According to PBEsol, Ti2VCN2 [I4mm] (8 GPa) has a calculated band gap Eg of 0.00 eV.
According to HSE06, ordered Sn0.5Si0.5O2 [P321] has a calculated band gap Eg of 4.10 eV.
At the GW (G0W0@PBE) level, Sc2O3 (scandium oxide) [Pbca] shows a calculated band gap Eg of 6.05 eV. When Sc2O3 (Ia-3) is measured, the band gap is 5.7 eV.
At the SCAN0 level, PdPtSn2S6 [Cm] shows a calculated band gap Eg of 2.82 eV.
According to GW (G0W0@r²SCAN), Ti2N2S [Cmc21] (+1% uniaxial deformation along [001]) (remark: doubtful: the step to a band edge, which was taken from another method's bands, may not hold here) has a calculated band gap Eg of 2.66 eV.
According to r²SCAN+rVV10+SOC, La2Pd2AlInGa4 [Pmm2] has a calculated band gap Eg of 0.00 eV.
According to BLYP, In2AlAs3 [I4/mmm] has a calculated band gap Eg of 0.00 eV.
According to HSE06, BaIrSiO6 [P312] (applied [0001]–[11-20] shear of +2.25%) (remark: doubtful) has a calculated band gap Eg of 0.95 eV.